Simulation summary

Compound & Symmetry & Functional & Result \\
\hline
NiIr₅S₈ & F4̄3m & r²SCAN & NN Ni–S separation 2.21 Å; NN Ir–S separation 2.27 Å \\
C₁₄H₁₄FNO₂ & P1̄ & r2SCAN+rVV10 & NN C–H separation 1.08 Å; NN C–O separation 1.21 Å; NN C–F separation 1.34 Å; shortest C–C distance 1.38 Å; NN C–N separation 1.40 Å \\
KLiCdS₂ & P3m1 & r²SCAN & NN Li–S separation 2.48 Å; NN Cd–S separation 2.50 Å; NN K–S separation 3.17 Å \\
YIn₄I₇ & C2/m & r2SCAN+rVV10 & NN Y–I separation 2.92 Å; NN In–I separation 3.10 Å \\
Y₂Co₂SnSiC & Cm & r²SCAN & NN Co–C separation 1.76 Å; NN Co–Si separation 2.31 Å; NN Co–Sn separation 2.51 Å; NN Y–C separation 2.56 Å \\
C8H4Br6 & C2/c & r2SCAN+rVV10 & NN C–H separation 1.08 Å; shortest C–C distance 1.38 Å; NN C–Br separation 1.95 Å \\
Cu3OF5 & P-1 & r²SCAN & NN Cu–F separation 1.85 Å; NN Cu–O separation 1.87 Å \\
Sc6AlAs2Se3 & C2/m & r²SCAN & NN Sc–As separation 2.69 Å; NN Sc–Se separation 2.73 Å; NN Sc–Al separation 2.75 Å \\
AgSn₅Te₆ & C2/m & r2SCAN+rVV10 & NN Ag–Te separation 3.02 Å; NN Sn–Te separation 3.09 Å \\
C₁₀H₈Cl₂N₂O₂ & Cc & r2SCAN+rVV10 & NN H–N separation 1.02 Å; NN C–H separation 1.08 Å; NN C–O separation 1.23 Å; shortest C–C distance 1.33 Å; NN C–Cl separation 1.80 Å \\
AgPF₆ & R3̄ & r²SCAN & NN P–F separation 1.62 Å; NN Ag–F separation 2.50 Å \\
Nb₂MoMn & Pmma & r²SCAN & NN Nb–Mn separation 2.69 Å; NN Nb–Mo separation 2.73 Å \\
C₁₄H₁₂Ag₂N₈S₂ & Aea2 & r2SCAN+rVV10 & NN C–H separation 1.08 Å; NN C–N separation 1.17 Å; NN C–S separation 1.65 Å; NN Ag–N separation 2.25 Å \\
Cs₄KAu₅ & P4/mmm & r²SCAN & shortest Au–Au distance 3.09 Å; NN K–Au separation 3.36 Å; NN Cs–Au separation 3.69 Å \\
Ti2TaCu6 & P6/mmm & r²SCAN & shortest Cu–Cu distance 2.42 Å; shortest Ta–Ta distance 2.56 Å; shortest Ti–Ti distance 2.56 Å \\
Y₆C₃S & P2₁/m & r²SCAN & NN Y–C separation 2.35 Å; NN Y–S separation 2.86 Å \\
C₁₈H₃₀N₈NiO₁₀ & P1̄ & r2SCAN+rVV10 & NN O–H separation 0.98 Å; NN N–H separation 1.01 Å; NN C–H separation 1.08 Å; NN C–O separation 1.25 Å; NN C–N separation 1.28 Å; shortest C–C distance 1.38 Å \\
TlFe2I8 & C2/m & r2SCAN+U+rVV10 & NN Fe–I separation 2.52 Å; NN Tl–I separation 3.13 Å \\
CoPd₂Sn₄ & R3̄m & r²SCAN & NN Co–Pd separation 2.61 Å; NN Co–Sn separation 2.67 Å; NN Pd–Sn separation 2.67 Å \\
CsRbH₂Cl₄ & I422 & r2SCAN+rVV10 & NN H–Cl separation 1.56 Å; NN Cs–Cl separation 3.45 Å; NN Rb–Cl separation 3.45 Å \\
KPI3 & P-1 & r2SCAN+rVV10 & shortest P–P distance 2.22 Å; NN P–I separation 2.49 Å; NN K–I separation 3.44 Å \\
PbCdO₃ & R3̄ & r²SCAN & NN Pb–O separation 2.15 Å; NN Cd–O separation 2.24 Å \\
FrScCr₂O₈ & P3̄ & r2SCAN+U & NN Cr–O separation 1.60 Å; NN Sc–O separation 2.09 Å; NN Fr–O separation 3.31 Å \\
K2NaMnF6 & I4/mmm & r2SCAN+U & NN Mn–F separation 1.86 Å; NN Na–F separation 2.21 Å; NN K–F separation 2.88 Å \\
CePuMn2As2O2 & P4mm & r²SCAN & NN Pu–O separation 2.34 Å; NN Ce–O separation 2.36 Å; NN Mn–As separation 2.53 Å \\
Pd5In2Ge & Pbam & r²SCAN & NN Pd–Ge separation 2.51 Å; NN Pd–In separation 2.72 Å \\
GdSi₃N₅ & P2₁2₁2₁ & r²SCAN & NN Si–N separation 1.67 Å; NN Gd–N separation 2.33 Å \\
MgCdNp₂O₈ & Cmmm & r2SCAN+U & NN Np–O separation 1.92 Å; NN Mg–O separation 2.12 Å; NN Cd–O separation 2.18 Å \\
La₂Pt₂GeAs & P6̄m2 & r²SCAN & NN Pt–As separation 2.51 Å; NN Pt–Ge separation 2.51 Å; NN La–Pt separation 3.26 Å \\
NiPtCu2 & C2/m & r²SCAN & shortest Cu–Cu distance 2.50 Å; NN Ni–Cu separation 2.54 Å; NN Ni–Pt separation 2.57 Å \\
LaRhPdGa₂ & P4/nmm & r²SCAN & NN Rh–Ga separation 2.49 Å; NN Pd–Ga separation 2.53 Å; NN La–Rh separation 3.25 Å \\
La₄Ni₃Ge₁₂ & Pmm2 & r²SCAN & NN Ni–Ge separation 2.36 Å; shortest Ge–Ge distance 2.46 Å; NN La–Ge separation 3.13 Å \\